We ran PBEsol on rescaled r2SCAN geometries on decohesion at a (111) layer of germanium atoms substituting for silicon in cubic Si in #227 (7.8 Ge atoms/nm² (1 per primitive in-plane cell), charge-neutral supercell, cleaved between atomic layers 2.36 Å apart) (remark: not checked against measurements) and found that its W_sep(with Ge) − W_sep(pure) per Ge atom for rigid cleavage is -0.18 eV, its maximum traction under rigid separation (estimated at the r2SCAN peak-traction opening) is 20.0 GPa and its relative shift of the maximum traction from the pure-crystal value, estimated at the opening of maximum traction in r2SCAN is -6.5 %.